{"formula": "HfOF2 (amorphous)", "case": "reaction Hf(hfac)2* + 2 F* → Hf vacancy + HfF2(hfac)2(g) at a top Hf atom (originally bonded to 6 F), surface area of 1.39 nm² per cell", "xc": "rev-vdW-DF2//r²SCAN+rVV10", "remark": "not checked against measurements; a state may be metastable; crowded by its periodic images; one site of one small amorphous model", "E_des of the etch product [eV]": 2.22}
{"formula": "Ru(CH2CHCH2)(CH2CCH2) adsorbed on Ru(0001)", "xc": "optB88-vdW//rev-vdW-DF2", "remark": "the same calculation in rev-vdW-DF2 missed its lab check", "energy of formation from Ru(s), CH4(g) and H2(g) [eV]": 5.14}
{"formula": "rutile TiO2 with 1 Sn for Ti in 8 formula units", "case": "(110) film clamped to the lattice of RuO2, space group C2/m", "xc": "HSE06 on r²SCAN+rVV10 geometries", "remark": "not checked against measurements", "theoretical bandgap energy [eV]": 3.59}
{"formula": "electron ionization of gaseous SiF2(NCO) with neutral loss of SiF2 to leave NCO⁺ and 2 free electrons", "xc": "ωB97M-V//ωB97X-D3(BJ)", "remark": "not checked against measurements", "minimum energy thermochemically required for the reaction at 0 K [eV]": 14.43}
{"formula": "amorphous mixed oxide of indium, gallium and zinc in the atomic proportions 3:1:2", "case": "O atom (bonded to 1 In, 1 Ga and 2 Zn; 3.45 Å from the defect) at interstitial H (charge -1; as a hydroxyl; nearest metals Zn at 2.4 Å, Zn at 2.4 Å, Zn at 2.6 Å, In at 2.6 Å and In at 2.7 Å)", "xc": "r²SCAN", "remark": "not checked against measurements; a learned potential made the glass; it may ionize in a larger cell; metals trap two of the electrons, and in HSE06 such forms are almost never as stable as charge +1; without the cell's charged background, about 0.2 eV higher per unit of positive charge; with the core hole its sign may differ", "initial-state ΔBE(O 1s) vs. the O mean in the defect-free film [eV]": 0.45, "initial-state O 1s core-level binding energy shift relative to the same atom in the defect-free structure [eV]": 0.08}
{"formula": "monoclinic HfZrO4", "sg": "Pc, #7", "case": "migration of the Na interstitial, an ordered alloy, path: the lowest for long-range travel along one line, charge +1", "xc": "r²SCAN", "remark": "a rival form or path lies close; not checked against measurements", "lowest eigenvalue of the saddle-point elastic dipole tensor relative to the orientation-averaged ground state (positive for lattice expansion) [eV]": -7.1, "second-largest eigenvalue of the migration dipole tensor P_sad − ⟨Pgs⟩, ground state averaged over its orientations, positive sign for dilation [eV]": 3.5, "max. principal value of the migration dipole tensor, transition state minus orientational average of the ground state (> 0 for expansion) [eV]": 20.2}
{"formula": "pristine (111) facet of Cu", "case": "ordered monolayer of the phosphonic acid C4H11O3P (R-PO(OH)2 → RPO3* + H2, R = butyl), 3.64 molecules/nm², 1 per cell", "xc": "rev-vdW-DF2", "remark": "not checked against measurements", "energy of reaction per attached molecule starting from the unfunctionalised substrate and the gas (negative if downhill) [eV]": -0.54, "ΔE_rxn per unit area (vs uncoated surface + gas, negative if exothermic) [eV/nm²]": -2.0, "WF of the uncoated surface [eV]": 5.07}
{"formula": "H-terminated Si(001)-(2×1) under +3.0% in-plane strain", "case": "reaction H* + H* → H2(g) (recombinative desorption) at the two atoms of one dimer (Si-H and Si-H), A = 2.51 nm² per surface cell", "xc": "transition-state theory on RPBE//r²SCAN+rVV10", "remark": "r2SCAN+rVV10 missed its lab check on barriers", "log10 of the rate coefficient for crossing the barrier, in s⁻¹, at 400 °C": -4.9, "log10 of the rate coefficient for crossing the barrier, in s⁻¹, at 600 °C": -0.7, "log10 of the rate coefficient for crossing the barrier, in s⁻¹, at 800 °C": 1.9, "log10 of the rate coefficient for crossing the barrier, in s⁻¹, at 1000 °C": 3.8}
{"formula": "amorphous In-Ga-Zn oxide (In:Ga:Zn = 4:2:3)", "case": "O atom (bonded to 3 In; 3.03 Å from the defect) at interstitial H (charge -1; as a hydroxyl; nearest metals Zn at 2.6 Å, In at 2.6 Å, In at 2.7 Å, Ga at 2.8 Å and Ga at 3.1 Å)", "xc": "r²SCAN", "remark": "not checked against measurements; a learned potential made the glass; it may ionize in a larger cell; metals trap two of the electrons, and in HSE06 such forms are almost never as stable as charge +1; without the cell's charged background, about 0.2 eV higher per unit of positive charge; with the core hole its sign may differ", "initial-state ΔBE(O 1s) vs. the O mean in the defect-free film [eV]": -0.72, "initial-state O 1s core-level binding energy shift relative to the same atom in the defect-free structure [eV]": 0.04}
{"formula": "SiHCl3/Rh(211)", "xc": "detailed balance with unit sticking on rev-vdW-DF2", "remark": "this method missed its lab check on binding energies; some starts fell apart, so it may be short-lived", "log10 of the rate constant for desorption in s⁻¹ at 200 °C": 6.7, "log10 of the rate constant for desorption in s⁻¹ at 300 °C": 8.3, "log10 of the rate constant for desorption in s⁻¹ at 400 °C": 9.4}
{"formula": "gas-phase electron–SiClBr3 collision process yielding the SiBr3⁺ fragment ion, a neutral Cl atom and 2 free electrons", "xc": "ωB97M-V//ωB97X-D3(BJ)", "remark": "not checked against measurements", "minimum energy thermochemically required for the reaction at 0 K [eV]": 12.10}
{"formula": "tetragonal IrO2", "sg": "P42/mnm, #136", "case": "F trapped at a vacancy of Ir", "xc": "RPBE on rescaled r²SCAN geometries", "remark": "not checked against measurements", "log10 of the vacancy-to-host-atom ratio at which half of the fluorine is trapped at 100 °C": -17.2, "log10 of the vacancy-to-host-atom ratio at which half of the fluorine is trapped at 400 °C": -9.7, "log10 of the vacancy-to-host-atom ratio at which half of the fluorine is trapped at 800 °C": -6.3}